Simulation summary

Formula  Symmetry  Case  Method  Remark  Result
clean (001)-oriented C54 TiSi<sub>2</sub> surface  -  N atom (bonded to 2 C and Hf, and to Ti of the surface; one of 2 alike) of intact adsorbed HfCp(NMe2)3, 0.64 nm⁻² coverage  PBEsol ΔSCF on r2SCAN+rVV10 geometries  not checked against measurements; the thin slab distorts; the surface is metastable, as it has a lower form; partly dissociated, with a bond stretched by over 18%; at best metastable, as a reacted form is lower  core-level N 1s binding-energy shift (relative to N bonded to 2 C and Hf in gaseous HfCp(NMe2)3, a mean over 3 such atoms, after adding the adsorbate-free surface's work function) -0.52 eV
InGaZnO4  P2/m  vacancy of In next to interstitial H, with its cations ordered, on the In site with 6 O neighbours at a mean 2.19 Å, net spin 2 μB at charge +2 and 1 μB at charge +1  HISS  the same atoms are lower as another defect; from an extrapolated curve; such values missed their lab check  ΔE<sub>rel</sub> at q = +2, initial geometry q = +1 1.91 eV
gas-phase oxidative addition of HF to Ru(CO)<sub>4</sub> to form RuHF(CO)<sub>4</sub>  -  -  r2SCAN-D4//ωB97X-D3(BJ)  the same calculation in ωB97M-V missed its lab check on transition metals' reaction enthalpies  ΔH<sub>r</sub>(T = 298 K) -66.8 kJ mol⁻¹
gallium arsenide  F-43m  Ni_i at the Ga-terminated core of the 90° Shockley partial, Burgers vector 1/6⟨112⟩, line along ⟨110⟩, glide plane (111), core structure: glide set, with the double-period reconstruction, one defect per 16.0 Å of line  r2SCAN  -  d<sub>min</sub>(Ni–X) in bulk, X = any neighboring atom, charge state 0 2.39 Å; Löwdin atomic charge on Ni in the bulk (q = 0) 0.48 e; bulk defect relaxation volume (q = 0) 7.4 Å³
amorphous In-Ga-Zn oxide (In:Ga:Zn = 3:2:1)  -  O atom (bonded to 3 In and 1 Ga; 3.41 Å from the defect) at an O vacancy holding two H (charge +2; as one H on metal and a hydroxyl; the missing O was bonded to 1 In, 1 Ga and 1 Zn; nearest metals Zn at 1.9 Å, Ga at 1.9 Å, In at 2.3 Å, Ga at 3.3 Å and In at 3.7 Å)  r2SCAN  not checked against measurements; a learned potential made the glass; without the cell's charged background, about 0.2 eV higher per unit of positive charge; with the core hole its sign may differ  initial-state O 1s core-level shift (CLS) from the mean O binding energy in the defect-free film 0.38 eV; initial-state O 1s core-level binding energy shift relative to the same atom in the defect-free structure 0.13 eV
O vacancy in the interfacial region between an amorphous Al<sub>2</sub>O<sub>3</sub> film and the ZnO(11-20) substrate  -  z = 5.3 Å into a-Al<sub>2</sub>O<sub>3</sub> (z = 0 at interface 1), bonding neighbors: 3 Al  r2SCAN  one site in one model; includes a wider rearrangement of the stack; not converged with the cell's size; a lower structure may be missing; the same calculation in HSE06 missed its lab check  effective correlation energy U for defect charge q = +1 -1.67 eV
Ge  Fd-3m  Te on Ge's site at the 30° Shockley partial, Burgers vector 1/6⟨112⟩, line along ⟨110⟩, glide plane (111), core structure: glide set, with its core atoms paired along the line, one defect per 16.1 Å of line  HSE06 on r2SCAN geometries  the same calculation in r2SCAN missed its lab check in Si; an electronic state is unsure  defect–dislocation binding energy at midgap E<sub>F</sub>, q = 0 at the core and q = +2 in the bulk, positive for attraction 0.76 eV; defect–dislocation binding energy for q = +2, positive for attraction 0.35 eV
reaction Ru(C2H5)Cp(CO)2* → Ru(C2H5)(CO)2* + (Cp)* on Ru(10-15) precovered with 8.9 CO per nm²  -  slab cell with a surface area of 1.69 nm²  optB88-vdW//rev-vdW-DF2  the same calculation in rev-vdW-DF2 missed its lab check on clean surfaces' barriers; the barrier may be far too high, as the path may not begin at the reactant's lowest pose; any barrier to entering the layer is left out; DFT didn't follow the whole path  transition-state energy referenced to the vapour-phase reactant -0.69 eV